Formula & Space group & experiment & Theory & Result \\
\hline
PbB4O7 & Pmn21 & refractive index 1.915 (at 589 nm, lower of two listed indices) & r2SCAN shifted to the HSE06 gap + spin-orbit coupling & refractive index at long wavelengths 1.91; electronic permittivity 3.66; refractive index at 589 nm 1.94; birefringence at long wavelengths 0.005; birefringence at 589 nm 0.006; Abbe number 45 \\
Tl$_{2}$SnSeS & P2$_{1}$/m & - & DFT (r2SCAN) & r2SCAN gap without the coupling 0.60 eV \\
Sc$_{3}$CBi & Cmmm & - & DFT (r2SCAN) & volume 19.5 Å³/atom \\
barium iridium oxide Ba$_{2}$IrO$_{5}$ & Pnma & - & DFT (r2SCAN) & gap slope with pressure -11.4 meV/GPa; computed gap slope with log volume 1.01 eV; log moment slope with log volume 0.24; hydrostatic bulk modulus 88.7 GPa \\